Relaxed structures from a DFT study of these cases:
- the reaction Cr* + CH3COOH(g) → Cr(CH3COO)* + H* (on O) at a top Cr atom (originally bonded to 5 O) on bare Cr2O3(01-12)
- a top Cr atom (originally bonded to 5 O) carrying 1 CH3COO (the surface has 1 H on its O atoms) on bare Cr2O3(01-12)

They can include metastable forms and reference structures, such as a clean host or a free molecule. Learned potentials proposed many of the starting structures, and made any amorphous part.

A slab (C2Cr60H4O92), relaxed in r2SCAN+rVV10 with the first 40 atoms held:
158
Lattice="11.2224 0 0 0.7753 11.764 0 0 0 30" pbc="T T F"
O 6.699 0.381 6.001
O 8.781 2.297 6
O 2.366 2.734 6.001
O 4.447 4.649 6.001
O 9.254 5.087 6.001
O 11.336 7.002 6
O 4.92 7.439 6.001
O 7.002 9.354 6
O 11.809 9.793 6
O 2.668 11.708 6
Cr 8.528 0.431 6.454
Cr 0.94 1.505 6.454
Cr 4.194 2.784 6.455
Cr 7.828 3.858 6.454
Cr 11.083 5.137 6.454
Cr 3.494 6.21 6.454
Cr 6.749 7.489 6.454
Cr 10.383 8.564 6.454
Cr 2.415 9.842 6.454
Cr 6.048 10.916 6.454
O 10.481 0.625 7.013
O 4.371 0.895 7.015
O 6.147 2.977 7.014
O 11.26 3.249 7.014
O 1.813 5.33 7.013
O 6.926 5.601 7.015
O 8.702 7.683 7.013
O 2.592 7.954 7.014
O 4.368 10.035 7.013
O 9.481 10.307 7.014
Cr 6.224 1.165 7.738
Cr 9.699 2.325 7.737
Cr 1.89 3.519 7.738
Cr 5.364 4.678 7.737
Cr 8.779 5.871 7.738
Cr 1.031 7.031 7.737
Cr 4.445 8.223 7.737
Cr 7.92 9.383 7.737
Cr 11.334 10.577 7.737
Cr 3.585 11.736 7.737
O 8.146 1.102 8.207
O 1.711 1.55 8.208
O 3.81 3.456 8.206
O 8.601 3.902 8.206
O 10.699 5.808 8.206
O 4.265 6.255 8.206
O 6.366 8.161 8.206
O 11.154 8.608 8.206
O 2.032 10.514 8.206
O 6.82 10.96 8.207
O 5.56 1.511 9.573
O 10.354 1.956 9.574
O 1.23 3.866 9.578
O 6.02 4.306 9.569
O 8.114 6.216 9.574
O 1.68 6.668 9.577
O 3.779 8.573 9.57
O 8.574 9.015 9.572
O 10.67 10.923 9.575
O 4.238 11.371 9.574
Cr 8.822 0.725 10.004
Cr 1.029 1.915 10.008
Cr 4.487 3.077 10.003
Cr 7.917 4.259 10.001
Cr 11.377 5.433 9.998
Cr 3.578 6.618 10.001
Cr 7.041 7.785 10.002
Cr 10.471 8.971 10.006
Cr 2.709 10.142 10.005
Cr 6.136 11.323 10.004
O 1.125 0.086 10.695
O 2.903 2.167 10.696
O 8.016 2.435 10.692
O 9.792 4.518 10.69
O 3.68 4.79 10.693
O 5.456 6.871 10.689
O 10.565 7.142 10.694
O 1.122 9.228 10.694
O 6.238 9.496 10.689
O 8.012 11.577 10.69
Cr 3 0.342 11.387
Cr 6.427 1.523 11.382
Cr 9.894 2.688 11.379
Cr 2.105 3.867 11.4
Cr 5.553 5.039 11.375
Cr 8.981 6.227 11.376
Cr 1.211 7.41 11.394
Cr 4.649 8.587 11.374
Cr 8.115 9.751 11.379
Cr 11.538 10.935 11.387
O 4.898 0.293 11.813
O 9.69 0.737 11.812
O 0.566 2.649 11.817
O 5.35 3.088 11.808
O 7.453 4.991 11.807
O 1.023 5.446 11.803
O 3.117 7.36 11.8
O 7.914 7.796 11.807
O 10.011 9.7 11.813
O 3.579 10.153 11.81
O 2.318 0.71 13.184
O 7.106 1.142 13.177
O 9.202 3.045 13.175
O 2.758 3.51 13.207
O 4.87 5.404 13.164
O 9.661 5.847 13.178
O 0.55 7.753 13.212
O 5.334 8.218 13.169
O 7.431 10.114 13.177
O 0.995 10.56 13.181
Cr 4.666 3.434 13.649
Cr 8.099 4.603 13.627
Cr 11.6 5.794 13.586
Cr 3.783 6.985 13.618
Cr 7.245 8.159 13.633
Cr 2.916 10.507 13.647
Cr 9.028 1.071 13.653
Cr 1.229 2.299 13.669
Cr 10.683 9.32 13.658
Cr 6.322 11.688 13.652
O 2.208 6.065 14.287
O 7.316 6.329 14.329
O 3.007 8.685 14.345
O 10.875 1.356 14.377
O 4.767 1.624 14.379
O 6.544 3.699 14.355
O 0.416 4.004 14.367
O 9.104 8.397 14.373
O 4.765 10.768 14.377
O 9.884 11.026 14.38
Cr 3.078 0.761 14.944
Cr 6.718 1.817 14.926
Cr 9.976 3.088 14.924
Cr 5.638 5.436 14.915
Cr 9.173 6.506 14.899
Cr 4.941 8.875 14.928
Cr 8.203 10.155 14.931
Cr 11.835 11.22 14.943
Cr 2.356 4.233 15.039
Cr 1.429 7.79 15.034
O 8.549 1.867 15.383
O 2.117 2.312 15.405
O 4.231 4.226 15.384
O 9.003 4.66 15.39
O 11.073 6.54 15.442
O 4.702 7.001 15.361
O 6.776 8.921 15.379
O 11.599 9.348 15.381
O 2.44 11.28 15.386
O 7.249 11.714 15.384
H 11.403 5.88 16.084
O 1.809 5.14 16.782
O 2.169 7.36 16.826
C 2.378 6.19 17.248
H 4.158 5.398 18.012
C 3.33 6.004 18.385
H 3.698 6.955 18.758
H 2.848 5.432 19.179

A slab (C2Cr60H4O92), relaxed in r2SCAN+rVV10 with the first 40 atoms held:
158
Lattice="11.2224 0 0 0.7753 11.764 0 0 0 30" pbc="T T F"
O 6.699 0.381 6.001
O 8.781 2.297 6
O 2.366 2.734 6.001
O 4.447 4.649 6.001
O 9.254 5.087 6.001
O 11.336 7.002 6
O 4.92 7.439 6.001
O 7.002 9.354 6
O 11.809 9.793 6
O 2.668 11.708 6
Cr 8.528 0.431 6.454
Cr 0.94 1.505 6.454
Cr 4.194 2.784 6.455
Cr 7.828 3.858 6.454
Cr 11.083 5.137 6.454
Cr 3.494 6.21 6.454
Cr 6.749 7.489 6.454
Cr 10.383 8.564 6.454
Cr 2.415 9.842 6.454
Cr 6.048 10.916 6.454
O 10.481 0.625 7.013
O 4.371 0.895 7.015
O 6.147 2.977 7.014
O 11.26 3.249 7.014
O 1.813 5.33 7.013
O 6.926 5.601 7.015
O 8.702 7.683 7.013
O 2.592 7.954 7.014
O 4.368 10.035 7.013
O 9.481 10.307 7.014
Cr 6.224 1.165 7.738
Cr 9.699 2.325 7.737
Cr 1.89 3.519 7.738
Cr 5.364 4.678 7.737
Cr 8.779 5.871 7.738
Cr 1.031 7.031 7.737
Cr 4.445 8.223 7.737
Cr 7.92 9.383 7.737
Cr 11.334 10.577 7.737
Cr 3.585 11.736 7.737
O 8.145 1.103 8.207
O 1.711 1.551 8.208
O 3.81 3.456 8.206
O 8.602 3.902 8.207
O 10.701 5.808 8.211
O 4.265 6.254 8.205
O 6.366 8.161 8.205
O 11.155 8.607 8.206
O 2.031 10.514 8.206
O 6.821 10.96 8.206
O 5.56 1.512 9.573
O 10.354 1.958 9.573
O 1.225 3.874 9.578
O 6.024 4.308 9.57
O 8.119 6.217 9.579
O 1.677 6.673 9.587
O 3.781 8.574 9.571
O 8.575 9.015 9.571
O 10.668 10.924 9.571
O 4.24 11.372 9.571
Cr 8.822 0.725 10.002
Cr 1.028 1.916 10.005
Cr 4.49 3.08 9.999
Cr 7.92 4.263 10.002
Cr 11.377 5.442 10.009
Cr 3.579 6.624 10.002
Cr 7.043 7.786 10.002
Cr 10.471 8.972 10.005
Cr 2.711 10.138 10.002
Cr 6.136 11.321 10.002
O 1.127 0.089 10.691
O 2.902 2.175 10.69
O 8.017 2.437 10.691
O 9.794 4.522 10.697
O 3.683 4.791 10.69
O 5.457 6.869 10.688
O 10.568 7.147 10.706
O 1.123 9.228 10.698
O 6.239 9.496 10.691
O 8.013 11.576 10.689
Cr 3.002 0.345 11.377
Cr 6.431 1.518 11.378
Cr 9.893 2.691 11.375
Cr 2.098 3.88 11.38
Cr 5.558 5.043 11.374
Cr 8.984 6.234 11.384
Cr 1.214 7.413 11.411
Cr 4.658 8.581 11.389
Cr 8.113 9.748 11.38
Cr 11.537 10.937 11.378
O 4.899 0.294 11.809
O 9.69 0.74 11.81
O 0.566 2.655 11.818
O 5.361 3.087 11.804
O 7.458 4.993 11.813
O 1.026 5.452 11.836
O 3.118 7.352 11.801
O 7.908 7.795 11.806
O 10.01 9.7 11.809
O 3.583 10.159 11.8
O 2.319 0.722 13.174
O 7.107 1.138 13.175
O 9.205 3.055 13.171
O 2.778 3.501 13.174
O 4.879 5.392 13.168
O 9.674 5.859 13.192
O 0.559 7.749 13.245
O 5.321 8.219 13.178
O 7.421 10.115 13.175
O 0.989 10.569 13.169
Cr 9.022 1.076 13.644
Cr 4.702 3.425 13.636
Cr 8.109 4.614 13.633
Cr 0.394 5.814 13.636
Cr 3.795 6.985 13.626
Cr 7.208 8.166 13.637
Cr 2.917 10.517 13.626
Cr 6.317 11.679 13.648
Cr 1.223 2.289 13.657
Cr 10.674 9.326 13.651
O 7.316 6.33 14.333
O 3.003 8.693 14.282
O 10.876 1.376 14.368
O 4.773 1.622 14.369
O 6.559 3.692 14.353
O 0.441 4.011 14.405
O 2.215 6.061 14.39
O 9.097 8.408 14.37
O 4.753 10.772 14.367
O 9.871 11.034 14.367
Cr 3.091 0.734 14.932
Cr 6.721 1.807 14.925
Cr 9.972 3.096 14.918
Cr 2.425 4.169 14.928
Cr 5.645 5.434 14.921
Cr 9.166 6.535 14.899
Cr 8.182 10.147 14.936
Cr 11.822 11.243 14.92
Cr 1.479 7.881 15.063
Cr 4.869 8.885 15.052
O 8.554 1.873 15.38
O 2.143 2.314 15.388
O 4.241 4.199 15.384
O 9.019 4.677 15.401
O 4.683 6.966 15.353
O 6.768 8.912 15.377
O 11.592 9.386 15.367
O 2.423 11.292 15.365
O 7.238 11.715 15.385
O 11.075 6.591 15.498
H 11.234 5.94 16.192
O 2.251 7.955 16.86
O 4.153 9.196 16.86
C 3.16 8.65 17.413
C 3.021 8.831 18.9
H 2.092 9.365 19.103
H 3.865 9.379 19.307
H 2.94 7.852 19.374

A slab (C2Cr60H4O92), relaxed in r2SCAN+rVV10 with the first 40 atoms held:
158
Lattice="11.2224 0 0 0.7753 11.764 0 0 0 30" pbc="T T F"
O 6.699 0.381 6.001
O 8.781 2.297 6
O 2.366 2.734 6.001
O 4.447 4.649 6.001
O 9.254 5.087 6.001
O 11.336 7.002 6
O 4.92 7.439 6.001
O 7.002 9.354 6
O 11.809 9.793 6
O 2.668 11.708 6
Cr 8.528 0.431 6.454
Cr 0.94 1.505 6.454
Cr 4.194 2.784 6.455
Cr 7.828 3.858 6.454
Cr 11.083 5.137 6.454
Cr 3.494 6.21 6.454
Cr 6.749 7.489 6.454
Cr 10.383 8.564 6.454
Cr 2.415 9.842 6.454
Cr 6.048 10.916 6.454
O 10.481 0.625 7.013
O 4.371 0.895 7.015
O 6.147 2.977 7.014
O 11.26 3.249 7.014
O 1.813 5.33 7.013
O 6.926 5.601 7.015
O 8.702 7.683 7.013
O 2.592 7.954 7.014
O 4.368 10.035 7.013
O 9.481 10.307 7.014
Cr 6.224 1.165 7.738
Cr 9.699 2.325 7.737
Cr 1.89 3.519 7.738
Cr 5.364 4.678 7.737
Cr 8.779 5.871 7.738
Cr 1.031 7.031 7.737
Cr 4.445 8.223 7.737
Cr 7.92 9.383 7.737
Cr 11.334 10.577 7.737
Cr 3.585 11.736 7.737
O 8.145 1.102 8.207
O 1.711 1.549 8.209
O 3.81 3.456 8.205
O 8.601 3.901 8.205
O 10.699 5.808 8.204
O 4.265 6.256 8.206
O 6.366 8.162 8.205
O 11.156 8.61 8.205
O 2.033 10.514 8.21
O 6.819 10.96 8.208
O 5.558 1.511 9.573
O 10.356 1.957 9.574
O 1.231 3.861 9.577
O 6.018 4.307 9.568
O 8.111 6.217 9.568
O 1.685 6.663 9.569
O 3.777 8.576 9.572
O 8.575 9.015 9.571
O 10.672 10.924 9.577
O 4.234 11.374 9.587
Cr 8.824 0.728 10.004
Cr 1.031 1.917 10.012
Cr 4.485 3.08 10.003
Cr 7.916 4.263 10
Cr 11.382 5.429 10
Cr 3.576 6.617 10.001
Cr 7.044 7.785 10
Cr 10.472 8.967 10.002
Cr 2.705 10.141 10.005
Cr 6.136 11.324 10.004
O 1.127 0.085 10.705
O 2.905 2.162 10.703
O 8.016 2.436 10.692
O 9.791 4.516 10.685
O 3.68 4.791 10.692
O 5.456 6.875 10.684
O 10.568 7.14 10.685
O 1.125 9.228 10.694
O 6.237 9.497 10.69
O 8.012 11.578 10.691
Cr 2.997 0.346 11.396
Cr 6.427 1.528 11.378
Cr 9.897 2.694 11.381
Cr 2.102 3.875 11.406
Cr 5.554 5.044 11.373
Cr 8.984 6.226 11.373
Cr 1.213 7.398 11.389
Cr 4.653 8.577 11.373
Cr 8.115 9.749 11.377
Cr 11.537 10.931 11.384
O 4.896 0.292 11.815
O 9.695 0.738 11.811
O 0.569 2.647 11.825
O 5.352 3.091 11.799
O 7.451 4.998 11.801
O 1.022 5.443 11.796
O 3.12 7.36 11.806
O 7.914 7.797 11.804
O 10.014 9.694 11.809
O 3.581 10.151 11.827
O 2.317 0.683 13.231
O 7.104 1.146 13.175
O 9.209 3.053 13.177
O 2.754 3.519 13.21
O 4.87 5.417 13.163
O 9.654 5.849 13.163
O 0.552 7.758 13.181
O 5.337 8.209 13.164
O 7.428 10.112 13.176
O 1.009 10.555 13.186
Cr 9.027 1.1 13.638
Cr 4.665 3.461 13.635
Cr 8.104 4.629 13.635
Cr 11.579 5.796 13.63
Cr 3.773 6.988 13.635
Cr 7.254 8.137 13.636
Cr 10.684 9.288 13.639
Cr 2.931 10.475 13.618
Cr 6.334 11.68 13.646
Cr 1.236 2.314 13.679
O 4.77 1.633 14.345
O 6.546 3.699 14.347
O 2.211 6.067 14.302
O 7.321 6.33 14.348
O 9.866 11.035 14.333
O 10.881 1.347 14.379
O 0.427 3.981 14.383
O 9.103 8.413 14.36
O 3.008 8.7 14.392
O 4.758 10.768 14.394
Cr 3.166 0.814 14.934
Cr 6.732 1.826 14.926
Cr 9.982 3.111 14.933
Cr 5.654 5.442 14.915
Cr 9.269 6.521 14.914
Cr 4.966 8.852 14.922
Cr 8.196 10.145 14.929
Cr 11.712 11.209 14.904
Cr 2.359 4.272 15.074
Cr 1.354 7.723 15.051
O 8.55 1.866 15.381
O 2.162 2.299 15.412
O 4.242 4.224 15.362
O 9.008 4.657 15.374
O 11.078 6.538 15.356
O 4.71 7.004 15.368
O 6.788 8.916 15.388
O 11.564 9.369 15.395
O 7.243 11.717 15.381
O 2.402 11.26 15.488
H 2.553 10.555 16.132
O 2.034 7.326 16.847
O 2.044 5.05 16.865
C 2.165 6.189 17.397
C 2.514 6.193 18.861
H 3.541 5.836 18.966
H 2.429 7.189 19.287
H 1.873 5.491 19.391

A slab (C2Cr60H4O92), relaxed in r2SCAN+rVV10 with the first 40 atoms held:
158
Lattice="11.2224 0 0 0.7753 11.764 0 0 0 30" pbc="T T F"
O 6.699 0.381 6.001
O 8.781 2.297 6
O 2.366 2.734 6.001
O 4.447 4.649 6.001
O 9.254 5.087 6.001
O 11.336 7.002 6
O 4.92 7.439 6.001
O 7.002 9.354 6
O 11.809 9.793 6
O 2.668 11.708 6
Cr 8.528 0.431 6.454
Cr 0.94 1.505 6.454
Cr 4.194 2.784 6.455
Cr 7.828 3.858 6.454
Cr 11.083 5.137 6.454
Cr 3.494 6.21 6.454
Cr 6.749 7.489 6.454
Cr 10.383 8.564 6.454
Cr 2.415 9.842 6.454
Cr 6.048 10.916 6.454
O 10.481 0.625 7.013
O 4.371 0.895 7.015
O 6.147 2.977 7.014
O 11.26 3.249 7.014
O 1.813 5.33 7.013
O 6.926 5.601 7.015
O 8.702 7.683 7.013
O 2.592 7.954 7.014
O 4.368 10.035 7.013
O 9.481 10.307 7.014
Cr 6.224 1.165 7.738
Cr 9.699 2.325 7.737
Cr 1.89 3.519 7.738
Cr 5.364 4.678 7.737
Cr 8.779 5.871 7.738
Cr 1.031 7.031 7.737
Cr 4.445 8.223 7.737
Cr 7.92 9.383 7.737
Cr 11.334 10.577 7.737
Cr 3.585 11.736 7.737
O 8.145 1.103 8.206
O 1.712 1.55 8.206
O 3.811 3.456 8.207
O 8.6 3.903 8.207
O 10.699 5.809 8.207
O 4.266 6.255 8.206
O 6.366 8.16 8.207
O 11.155 8.608 8.206
O 2.031 10.513 8.205
O 6.822 10.961 8.206
O 5.56 1.514 9.573
O 10.353 1.959 9.572
O 1.226 3.87 9.575
O 6.02 4.311 9.575
O 8.118 6.221 9.575
O 1.685 6.67 9.578
O 3.789 8.572 9.579
O 8.573 9.016 9.573
O 10.666 10.926 9.57
O 4.242 11.37 9.569
Cr 8.822 0.728 10.003
Cr 1.027 1.914 10.002
Cr 4.487 3.08 10.001
Cr 7.92 4.269 10.004
Cr 11.38 5.44 10.007
Cr 3.583 6.621 9.999
Cr 7.046 7.786 10.006
Cr 10.47 8.973 10.004
Cr 2.711 10.137 10
Cr 6.138 11.323 10.002
O 1.126 0.086 10.689
O 2.901 2.171 10.689
O 8.015 2.44 10.692
O 9.793 4.524 10.695
O 3.684 4.793 10.692
O 5.459 6.87 10.694
O 10.569 7.147 10.697
O 1.123 9.228 10.694
O 6.239 9.497 10.695
O 8.012 11.578 10.692
Cr 3.001 0.342 11.373
Cr 6.431 1.523 11.377
Cr 9.891 2.695 11.378
Cr 2.093 3.883 11.378
Cr 5.561 5.044 11.377
Cr 8.985 6.237 11.386
Cr 1.209 7.405 11.4
Cr 4.667 8.582 11.395
Cr 8.114 9.749 11.385
Cr 11.534 10.936 11.377
O 4.899 0.296 11.807
O 9.69 0.742 11.809
O 0.565 2.651 11.809
O 5.354 3.089 11.809
O 7.456 5.001 11.813
O 1.025 5.45 11.817
O 3.122 7.354 11.805
O 7.906 7.797 11.815
O 10.01 9.7 11.81
O 3.583 10.152 11.799
O 2.313 0.711 13.169
O 7.105 1.146 13.175
O 9.211 3.057 13.175
O 2.773 3.499 13.174
O 4.872 5.402 13.182
O 9.665 5.865 13.185
O 0.55 7.759 13.208
O 5.316 8.211 13.212
O 7.423 10.108 13.179
O 0.984 10.561 13.167
Cr 9.024 1.082 13.645
Cr 1.213 2.28 13.644
Cr 4.68 3.418 13.632
Cr 8.129 4.639 13.641
Cr 3.766 7.001 13.588
Cr 2.901 10.505 13.617
Cr 6.327 11.684 13.638
Cr 11.594 5.82 13.668
Cr 7.225 8.145 13.661
Cr 10.667 9.319 13.657
O 6.555 3.697 14.34
O 2.995 8.684 14.287
O 4.754 10.779 14.343
O 10.875 1.362 14.362
O 4.767 1.621 14.365
O 0.443 3.984 14.375
O 2.243 6.058 14.367
O 7.314 6.323 14.385
O 9.091 8.413 14.384
O 9.865 11.035 14.365
Cr 3.08 0.738 14.927
Cr 6.722 1.801 14.932
Cr 9.981 3.101 14.929
Cr 2.385 4.168 14.924
Cr 5.689 5.355 14.905
Cr 9.292 6.531 14.944
Cr 8.187 10.148 14.938
Cr 11.814 11.236 14.915
Cr 1.376 7.816 15.04
Cr 4.866 8.968 15.034
O 8.55 1.869 15.382
O 2.133 2.306 15.382
O 4.232 4.205 15.392
O 9.025 4.658 15.384
O 11.114 6.568 15.403
O 4.679 6.966 15.444
O 6.745 8.934 15.382
O 11.572 9.384 15.385
O 2.418 11.286 15.36
O 7.237 11.717 15.381
H 3.946 6.885 16.088
O 2.439 7.848 16.781
O 4.101 9.362 16.824
C 3.002 8.904 17.241
H 1.333 9.918 17.999
C 2.316 9.611 18.364
H 2.883 10.475 18.699
H 2.147 8.914 19.186
